Computed values

1. CaSn4Te5 (Immm, no. 71): DFT-HSE06 calculated smallest valence-to-conduction band separation at the same k-point 0.68 eV, calculated Eg^SOC 0.40 eV, calculated minimum vertical band gap in the presence of SOC 0.40 eV
2. TlAuTc2O8 (C2/m): r2SCAN+rVV10 calculated smallest valence-to-conduction band separation at the same k-point 0.92 eV, calculated Eg^SOC 0.78 eV
3. ScF3 (R-3c, no. 167): DFT-r2SCAN calculated smallest valence-to-conduction band separation at the same k-point 7.06 eV
4. TlGaP2S7 (C2, no. 5): DFT-HSE06 calculated smallest valence-to-conduction band separation at the same k-point 3.00 eV, calculated Eg^SOC 2.83 eV, calculated minimum vertical band gap in the presence of SOC 2.96 eV
5. Sb2O5 (C2/c): DFT-HSE06 calculated smallest valence-to-conduction band separation at the same k-point 2.36 eV, calculated Eg^SOC 2.34 eV, calculated minimum vertical band gap in the presence of SOC 2.37 eV; vs experiment: Sb2O5 (phase not stated): band gap 3.0 eV (anodic passive film on the metal)
6. LiSc2RuO6 (P21/c): DFT-HSE06 calculated smallest valence-to-conduction band separation at the same k-point 2.63 eV
7. C18H13FO2 (P2_1, no. 4): DFT-HSE06 calculated smallest valence-to-conduction band separation at the same k-point 2.84 eV, calculated Eg^SOC 2.84 eV
8. LiCa2TcN4 (Pmn21): DFT-HSE06 calculated smallest valence-to-conduction band separation at the same k-point 3.40 eV, calculated Eg^SOC 3.23 eV
9. BaTeO4 (I4_1/a, no. 88): DFT-HSE06 calculated smallest valence-to-conduction band separation at the same k-point 4.63 eV, calculated Eg^SOC 4.62 eV, calculated minimum vertical band gap in the presence of SOC 4.62 eV
10. Tl3Ce3HfS8 (R-3m): DFT-HSE06 calculated smallest valence-to-conduction band separation at the same k-point 1.97 eV
11. KCeS2 (R-3m, no. 166): DFT-HSE06 calculated smallest valence-to-conduction band separation at the same k-point 2.97 eV
12. Ba(XeF2)5(AsF6)2 (Fmmm, no. 69): DFT-HSE06 calculated smallest valence-to-conduction band separation at the same k-point 4.80 eV, calculated Eg^SOC 4.51 eV, calculated minimum vertical band gap in the presence of SOC 4.66 eV
13. TlH3F4 (R-3c, no. 167): DFT-HSE06 calculated smallest valence-to-conduction band separation at the same k-point 6.77 eV, calculated Eg^SOC 6.00 eV, calculated minimum vertical band gap in the presence of SOC 6.43 eV
14. FrZnBr3 (C2/m, no. 12): DFT-HSE06 calculated smallest valence-to-conduction band separation at the same k-point 4.84 eV, calculated Eg^SOC 4.69 eV, calculated minimum vertical band gap in the presence of SOC 4.69 eV
15. NaTiP2O7 (P2_1/c, no. 14): r2SCAN+U calculated smallest valence-to-conduction band separation at the same k-point 1.91 eV
16. Ni5O8 (Imm2, no. 44): DFT-HSE06 calculated smallest valence-to-conduction band separation at the same k-point 1.89 eV
17. Sr6Si2O (P2_1/c, no. 14): DFT-HSE06 calculated smallest valence-to-conduction band separation at the same k-point 0.66 eV, calculated Eg^SOC 0.58 eV
18. Ce2BrCl5 (Pm): DFT-HSE06 calculated smallest valence-to-conduction band separation at the same k-point 4.64 eV
19. BaOsCl6 (R-3m, no. 166): DFT-HSE06 calculated smallest valence-to-conduction band separation at the same k-point 1.70 eV
20. (H3O)(HF)F (P2_1/c, no. 14): DFT-HSE06 calculated smallest valence-to-conduction band separation at the same k-point 9.76 eV, calculated Eg^SOC 9.50 eV
21. Ca4Te3I2 (C2/m): DFT-HSE06 calculated smallest valence-to-conduction band separation at the same k-point 3.14 eV, calculated Eg^SOC 2.56 eV, calculated minimum vertical band gap in the presence of SOC 2.96 eV
22. Rb2PbNp2Se6 (C2/m, no. 12): DFT-HSE06 calculated smallest valence-to-conduction band separation at the same k-point 1.88 eV
23. SrTm2O4 (Pnma, no. 62): DFT-HSE06 (remark: 4f levels left out) calculated smallest valence-to-conduction band separation at the same k-point 5.39 eV
24. PbInS2Cl (P2_1/m, no. 11): DFT-HSE06 calculated smallest valence-to-conduction band separation at the same k-point 2.62 eV, calculated Eg^SOC 2.24 eV, calculated minimum vertical band gap in the presence of SOC 2.54 eV
25. SrAlSbO5 (C2/c, no. 15): DFT-HSE06 calculated smallest valence-to-conduction band separation at the same k-point 4.83 eV, calculated Eg^SOC 4.72 eV, calculated minimum vertical band gap in the presence of SOC 4.84 eV
26. BaSr2MnBr8 (P2/m, no. 10): r2SCAN+U+rVV10 calculated smallest valence-to-conduction band separation at the same k-point 4.08 eV
27. C2H6SeSCl2 (P2_1, no. 4): DFT-HSE06 calculated smallest valence-to-conduction band separation at the same k-point 3.88 eV, calculated Eg^SOC 3.73 eV
28. Sr2ZnAsP (P2_1/m, no. 11): r2SCAN+rVV10 calculated smallest valence-to-conduction band separation at the same k-point 0.91 eV
29. Rb2TlTaSe4 (I-42m, no. 121): r2SCAN+rVV10 calculated smallest valence-to-conduction band separation at the same k-point 2.54 eV, calculated Eg^SOC 2.40 eV
30. CaLa2B10O19 (C2, no. 5): GW (G0W0 from r2SCAN) calculated smallest valence-to-conduction band separation at the same k-point 9.13 eV, quasi-particle pole strength at the valence band top 0.80, quasiparticle residue at the bottom of the conduction band 0.87, calculated Eg^SOC 9.06 eV, calculated minimum vertical band gap in the presence of SOC 9.06 eV; vs experiment: band gap 8.3 eV
31. LiCoSe2 (P-3m1, no. 164): DFT-HSE06 calculated smallest valence-to-conduction band separation at the same k-point 1.74 eV, calculated Eg^SOC 1.07 eV
32. (ClF2)(BF4) (P2_1/c, no. 14): DFT-HSE06 calculated smallest valence-to-conduction band separation at the same k-point 5.67 eV, calculated Eg^SOC 5.66 eV